NaBiTe2 (space group I41/amd) by r²SCAN+rVV10 → lowest optical phonon frequency at Γ -73 cm^-1, highest Γ-point phonon frequency without LO–TO splitting 173 cm^-1